{"compound": "AgV4Te8", "space_group": "F-43m, no. 216", "method": "r2SCAN+rVV10", "remark": "metallic, and in good metals electrons carry most of the heat", "bulk-to-shear modulus ratio": 2.85, "longitudinal speed of sound [km s⁻¹]": 3.41, "transverse sound velocity [km s⁻¹]": 1.67, "average sound velocity [km s⁻¹]": 1.87, "Debye temperature θ_D [K]": 188, "glass limit of κ_lat [W/(m K)]": 0.43}